When full-Heusler Na₂TlSb is calculated with HSE, the clamped-ion dielectric permittivity ε(∞) is 26.70, the min ω_opt(Γ) is 25 cm^-1 and the max. Gamma-point phonon frequency (incl. LO/TO splitting) is 159 cm^-1. When NaBaP [P4/nmm] is calculated with r²SCAN+rVV10, the min ω_opt(Γ) is 70 cm^-1, the max. Gamma-point phonon frequency (incl. LO/TO splitting) is 267 cm^-1 and the average frequency of the IR-active modes is 124 cm^-1. We ran rev-vdW-DF2 on Ti₂AsTe₂ [R3̄m] and found that its magnetic moment is 0.00 μ_B/atom. We ran a learned potential, quasi-harmonic to first order, on a structure that the potential relaxed and DFT didn't on CaPt₄Ge₁₂ [Im3̄] and found that its coefficient of linear thermal expansion parallel to c at 300 K (machine learning force field) is 8.8 ppm/K. We ran r²SCAN+rVV10 on orthorhombic CsReO₄ and found that its pressure dependence of the mean index of refraction d⟨n⟩/dP is 36.56 10⁻³ per GPa, its maximum stress-optic coefficient is 8.7 per TPa, its largest longitudinal-mode acousto-optic figure of merit is 39.27 10⁻¹⁵ s³/kg and its highest value of the Brillouin figure n⁷p²/(ρv) is 249.7 10⁻⁹ m² s/kg. We ran r²SCAN on Ba4Pd3Si5 [R3] and found that its volume is 25.2 Å3/atom. When Ca₃Ge₃H₂ [Cmcm] is calculated with r²SCAN+rVV10, the magnetic moment is 0.00 μ_B/atom. We ran GGA-PBEsol on ordered Rb₀.₅K₀.₅Cu₂Si [P6̄m2] and found that its resistivity ρ at 300 K is 19.0 μΩ-cm. When SbOBr [P2₁/m] is calculated with r²SCAN, the volume is 26.3 Å3/atom. We ran r²SCAN, harmonic on AgCdBr₃ [R3c] (element: Ag) and found that its r2SCAN frequency of the lowest optical mode at Γ (negative values denote imaginary frequencies) is 34 cm^-1, its r2SCAN maximum zone-center phonon frequency without the nonanalytic correction is 165 cm^-1, its lowest r2SCAN vibrational frequency among modes that double the unit cell (negative for an imaginary mode) is 25 cm^-1, its frequency of the leading phonon instability in r²SCAN (negative, 0 if no mode is unstable) is 0 cm^-1, its max. phonon freq. (r2SCAN) is 171 cm^-1 and its mean phonon wavenumber at the r²SCAN level is 88 cm^-1. We ran at 0 K, r²SCAN on Ba2SrNbO5(OH) [P21] and found that its maximum clamped Pockels coefficient r^S is 2.79 pm/V, its constant-strain EO figure of merit n³r in the most favorable direction is 21.3 pm/V and its maximum clamped n³r/ε (ε along the applied field) is 0.98 pm/V. We ran r²SCAN on VAlB₄ [P6/mmm] and found that its largest local moment is 0.66 Bohr magnetons, its saturation magnetization is 0.00 T, its abs(P(EF)) is 0.0 % and its ferromagnetic stabilization energy relative to the lowest competing magnetic order is -20 meV per magnetic atom. We ran r²SCAN on HgBr₂ [R3̄m] and found that its calculated band-gap energy is 2.56 eV. When HgBr2 (Cmc21) is measured, the band gap is 3.5 eV (end member of Hg(Br,I)2 series). We ran r²SCAN on Ca2Pd3PtAs3 [Imm2] and found that its ΔEf is -0.86 eV atom⁻¹. When Cu2HgO4 [I41/a] is calculated with r²SCAN, the calculated Eg^dir is 0.52 eV. We ran r²SCAN on Ba₂Y₅Mg₆ [P4/mmm] (remark: the magnetic order is undecided) and found that its largest local moment is 0.14 Bohr magnetons, its saturation magnetization is 0.02 T, its abs(P(EF)) is 3 % and its ferromagnetic stabilization energy relative to the lowest competing magnetic order is 3 meV per magnetic atom.